Simulation summary

We ran r²SCAN+rVV10 on NiF2(100) on CdO(100) and found that its work of separation (WoS) is 0.529 J/m², its closest atomic contact across the interface is 2.08 Å and its interfacial dipole energy is 1.77 eV.

When GaLa3Se2 (No. 71) is calculated with r²SCAN+rVV10, the compression modulus is 65 GPa.

When Ni alloyed with Zr (T = 450 K) is calculated with DFT-r2SCAN, the segregation free energy at grain boundaries (ΔF_seg) is -1.12 eV, the E_seg at the most stable site is -1.24 eV and the solute relaxation volume is 9.91 Å³.

We ran r²SCAN+rVV10 on Im-3m Ta(110) on Fm-3m Pd(111) and found that its work of separation (WoS) is 5.57 J/m², its closest atomic contact across the interface is 2.45 Å and its Φ(film) − Φ(substrate) is -0.431 eV.